r²SCAN run on Cd5HgS2Se4 (space group P3, no. 143), substitutional silver impurity at the cadmium site (next to 1 S and 3 Se), 1 out of 15 finished: unit-cell parameter a = 7.382 Å, c-axis lattice parameter = 7.020 Å, average of the 4 shortest interatomic distances from the doping site = 2.589 Å, atomic volume change ΔΩ/Ω0 = -0.575 %
r²SCAN run on C6Nb5Si2Ta3 (space group P3m1, no. 156), substitutional tungsten impurity at the tantalum site (site 3 of 3), 11.1% W-doped finished: unit-cell parameter a = 3.181 Å, c-axis lattice parameter = 22.79 Å, average of the 3 shortest interatomic distances from the doping site = 2.139 Å, atomic volume change ΔΩ/Ω0 = -0.269 %
PBEsol run on CoPd, (10-10) film, approx. thickness: 9 Å, orientation: {211} (parent cubic basis) finished: unit-cell parameter a = 2.634 Å, cell parameter along the b axis = 12.70 Å, average nearest-neighbour interatomic distance = 2.475 Å, distance between the outermost atomic planes = 8.415 Å
r²SCAN run on V4AuAlC2 (space group P-6m2) finished: unit-cell parameter a = 2.916 Å, c-axis lattice parameter = 13.16 Å, density ρ = 7.741 g cm⁻³, average nearest-neighbour interatomic distance = 2.194 Å, shortest nearest-neighbor distance = 1.996 Å